ordered InSn0.5Si0.5O3 (space group P31m, #157) by PBEsol → reciprocal of the direction-averaged inverse hole effective mass 0.940 mₑ, highest Γ-point phonon frequency of the simulation cell 853.3 cm^-1, 50th-percentile optical transition energy 6.863 eV, alloy formation enthalpy from the P-31m parent compounds InSiO3 and InSnO3 -16.86 meV atom⁻¹
Li2SrPH (space group Cmcm, #63) by r2SCAN → reciprocal of the direction-averaged inverse hole effective mass 0.475 mₑ, Hill-averaged shear modulus GH 34.51 GPa, isotropic Young's modulus in the Voigt–Reuss–Hill (VRH) scheme 81.59 GPa, highest Γ-point phonon frequency of the simulation cell 1014 cm^-1, VRH Poisson's ratio 0.182, vL (polycrystal) 5.716 km/s
BaSrNiH4 (space group Cmcm) by PBEsol (remark: doubtful) → reciprocal of the direction-averaged inverse hole effective mass 1.116 mₑ
ordered K0.5Na0.25Li0.25AgI2 (space group P222, #16) by r2SCAN → reciprocal of the direction-averaged inverse hole effective mass 0.591 mₑ, 50th-percentile optical transition energy 6.636 eV
HfFe2Ge (space group Fm-3m, #225) by TASK → reciprocal of the direction-averaged inverse hole effective mass 0.280 mₑ
LiAg3Cl4 (space group I-42m) by GFN1-xTB (tight binding) → reciprocal of the direction-averaged inverse hole effective mass 2.774 mₑ, Hill-averaged shear modulus GH 5.37 GPa, isotropic Young's modulus in the Voigt–Reuss–Hill (VRH) scheme 15.38 GPa, C11 42.52 GPa, C12 36.31 GPa, C13 35.81 GPa
AgInP2Se6 (space group P-31c, #163), two-dimensional crystal, 2 ML by rVV10 → reciprocal of the direction-averaged inverse hole effective mass 0.607 mₑ
CrTe2I (space group C2/m, #12), two-dimensional crystal, 1L by HSE06+D3(BJ) → reciprocal of the direction-averaged inverse hole effective mass 0.345 mₑ, largest on-site spin moment 3.427 μ_B
Bi6Se4S2Te3 (space group Cm, #8) by LDA → reciprocal of the direction-averaged inverse hole effective mass 0.769 mₑ
PbSbO2I (space group P21/m) by MS0 → reciprocal of the direction-averaged inverse hole effective mass 1.086 mₑ
Cs2Na2Tl2BiSb (space group Pm) by PBEsol (remark: doubtful: the gap is so narrow that the bands may be inverted) → reciprocal of the direction-averaged inverse hole effective mass 0.361 mₑ
ordered GaTa0.75Nb0.25O4 (space group C2, #5) by SG4 (remark: doubtful) → reciprocal of the direction-averaged inverse hole effective mass 2.133 mₑ
CsCdTlCl6 (space group P312, #149) by HISS (remark: doubtful) → reciprocal of the direction-averaged inverse hole effective mass 3.704 mₑ
NaLi3Mn2Br4Cl4 (space group Pm) by HLE16 (remark: doubtful) → reciprocal of the direction-averaged inverse hole effective mass 3.126 mₑ
aluminium orthovanadate (AlVO4) (space group Cmcm, #63) by WC → reciprocal of the direction-averaged inverse hole effective mass 1.884 mₑ
VNICl3 (space group P-1), sheet, 1 layer by rVV10 (remark: doubtful) → reciprocal of the direction-averaged inverse hole effective mass 2.180 mₑ
SrMg5Se2S4 (space group C2, #5) by GLLB-SC → reciprocal of the direction-averaged inverse hole effective mass 0.595 mₑ
AuInTe2 (space group P2_1, #4) by r2SCAN → reciprocal of the direction-averaged inverse hole effective mass 0.405 mₑ
Cu2SiO3 (space group Cmc2_1, #36) by PBEsol (remark: doubtful: it relaxed to a cell whose proportions differ from the given one's by over 8%) → reciprocal of the direction-averaged inverse hole effective mass 1.693 mₑ, Hill-averaged shear modulus GH 20.45 GPa, isotropic Young's modulus in the Voigt–Reuss–Hill (VRH) scheme 55.62 GPa, VRH Poisson's ratio 0.360, vL (polycrystal) 4.417 km/s
CsRb2LaF6 (space group C2/m, #12) by r2SCAN (remark: doubtful) → reciprocal of the direction-averaged inverse hole effective mass 3.156 mₑ
RbSc5Te4Se4 (space group Cm, #8) by SOGGA → reciprocal of the direction-averaged inverse hole effective mass 0.258 mₑ
Ba2PI (space group R-3m, #166) by HSE06 (remark: doubtful) → reciprocal of the direction-averaged inverse hole effective mass 1.514 mₑ
Zn2HgS3 (space group P1, #1) by r²SCAN+D3(BJ) → reciprocal of the direction-averaged inverse hole effective mass 0.572 mₑ, Hill-averaged shear modulus GH 30.51 GPa, isotropic Young's modulus in the Voigt–Reuss–Hill (VRH) scheme 79.89 GPa, highest Γ-point phonon frequency of the simulation cell 354.1 cm^-1, VRH Poisson's ratio 0.309, vL (polycrystal) 4.237 km/s
InGa2Al3P6 (space group C2, #5) by r2SCAN → reciprocal of the direction-averaged inverse hole effective mass 0.303 mₑ
CsInBr2 (space group C2/c, #15) by LAK → reciprocal of the direction-averaged inverse hole effective mass 0.785 mₑ
RbNa2TaSe4 (space group I-42m, #121) by r²SCAN+D3(BJ) → reciprocal of the direction-averaged inverse hole effective mass 1.071 mₑ
CsNa2TaS4 (space group I-42m, #121) by HSE06 (remark: doubtful) → reciprocal of the direction-averaged inverse hole effective mass 2.117 mₑ
Cu2ZrF8 (space group I422) by r²SCAN+D3(BJ)-ATM (remark: doubtful) → reciprocal of the direction-averaged inverse hole effective mass 6.846 mₑ
Ca3HfZr2N6 (space group C2/m, #12) by r2SCAN → reciprocal of the direction-averaged inverse hole effective mass 0.407 mₑ
W2VReS8 (space group Imm2) by r²SCAN+D3(BJ) → reciprocal of the direction-averaged inverse hole effective mass 0.769 mₑ
magnesium monosulfide (MgS) (space group Cm, #8) by r2SCAN → reciprocal of the direction-averaged inverse hole effective mass 0.787 mₑ
CsKAgSb (space group Ama2, #40) by MS-B86bl (remark: doubtful) → reciprocal of the direction-averaged inverse hole effective mass 2.025 mₑ